Formula; Symmetry; Method; Highest magnetic moment on any atom [Bohr magnetons]; μ_0M_s [T]; Modulus of the electron spin polarization P(EF) [%]; Magnetic energy difference ΔE = E_other − EFM (lowest-energy other order) [meV per magnetic atom]
LaGdBi; I4/mmm; r²SCAN; 7.71; 1.05; 6; 58